First-principles data

Formula	Space group	Case	Theory	Remark	ΔE$_{sub}$ [eV]
PtPd2	P-3m1	Cu substituting for Pt, 1 in 9	MACE-MPA-0 (machine-learned potential)	-	-0.16
SrAl2Si2	P-3m1	Cd substituting for Al, 1 in 12	PBEsol	-	0.62
Zr$_{3}$NbN$_{4}$	Cmmm, No. 65	F on the N site (F$_{\mathrm{N}}$) (next to 1 Nb and 5 Zr), 1 in 16	PET-MAD-S 1.6 (machine-learned potential)	-	-0.02
Ga2TeSe	P63mc	Ge substituting for Ga (next to 1 Ga and 3 Te), 1 in 16	PET-OMat-S+D3(BJ) (machine-learned potential)	-	0.84
KNb4O5F	P4/mmm	N substituting for O (4-fold site), 1 in 15	MACE-MPA-0 (machine-learned potential)	-	2.72
Au$_{2}$AgSn	P$\bar{6}$m2, No. 187	Al on the Sn site (Al$_{\mathrm{Sn}}$), 1 in 8	PET-OMAD-S (machine-learned potential)	-	-0.19
Sc$_{3}$BIn	R$\bar{3}$m, No. 166	C on the B site (C$_{\mathrm{B}}$), 1 in 7	r²SCAN	-	-1.62
TiSi	Cmmm	As substituting for Si, under +0.8% of biaxial strain in the (010) plane, 1 in 16	optB88-vdW	doubtful: it includes the strain energy of another functional's geometry	-0.12
TaWN$_{2}$	Pmm2, No. 25	C on the N site (C$_{\mathrm{N}}$) (next to 6 Ta), 1 in 12	r2SCAN+D3(BJ)	doubtful: it includes the strain energy of another functional's geometry	0.61
Ga5AlN3P3	P3m1	C substituting for N (next to 3 Al and 1 Ga), 1 in 9	r2SCAN+rVV10	doubtful	2.22
CaMgSi	Pnma	Ta substituting for Ca, 1 in 8	MACE-MPA-0 (machine-learned potential)	-	2.47
Au	-	Cu on a lattice site (Cu$_{\mathrm{Au}}$), 1 in 27	PBE	-	-0.04
Ta$_{4}$C$_{3}$	R3m, No. 160	Cl on the C site (Cl$_{\mathrm{C}}$) (site 1 of 3), 1 in 12	r²SCAN	doubtful: it includes the strain energy of another functional's geometry	4.43
cubic SrTiO3	Pm-3m	Mg substituting for Sr, 1 in 7	MACE-MPA-0 (machine-learned potential)	-	3.24
defect chalcopyrite ZnAl$_{2}$Se$_{4}$	-	Cd on the Al site (Cd$_{\mathrm{Al}}$) (site 1 of 2), 1 in 10	PBE	-	2.08
ordered ZnTe$_{0.25}$Se$_{0.75}$	P$\bar{4}$3m, No. 215	S on the Te site (S$_{\mathrm{Te}}$), 1 in 4	r²SCAN	-	-0.93
Si$_{2}$CGe	P3m1, No. 156	As on the C site (As$_{\mathrm{C}}$) (site 2 of 2), 1 in 8	PET-MAD-S 1.6 (machine-learned potential)	-	0.16
ordered Al$_{0.5}$In$_{0.5}$	R$\bar{3}$m, No. 166	Ga on the In site (Ga$_{\mathrm{In}}$), 1 in 16	PBEsol	doubtful: it includes the strain energy of another functional's geometry	-0.22
Y$_{2}$Sc$_{3}$N$_{5}$	Immm, No. 71	O on the N site (O$_{\mathrm{N}}$) (next to 4 Sc and 2 Y), 1 in 15	r²SCAN	-	-3.15
tetragonal scheelite BiVO4	I41/a	Pb substituting for Bi, 1 in 4	PBEsol	-	1.36
Bi$_{2}$Sb$_{2}$Se$_{3}$Te$_{3}$	R3m, No. 160	Br on the Te site (Br$_{\mathrm{Te}}$) (site 2 of 3), 1 in 12	LDA	doubtful: it includes the strain energy of another functional's geometry	-0.31
P-AuBr	-	Pb on the Au site (Pb$_{\mathrm{Au}}$), under -1.6% of biaxial strain in the (001) plane, 1 in 16	PET-OMat-S+D3(BJ) (machine-learned potential)	-	-0.77
Fe$_{3}$Sn	P6$_{3}$/mmc, No. 194	Bi on the Sn site (Bi$_{\mathrm{Sn}}$), 1 in 6	r2SCAN+rVV10	doubtful: it includes the strain energy of another functional's geometry	0.99
CoNiSi$_{4}$	P4/mmm, No. 123	Au on the Ni site (Au$_{\mathrm{Ni}}$), 1 in 4	r2SCAN+rVV10	doubtful: it includes the strain energy of another functional's geometry	2.53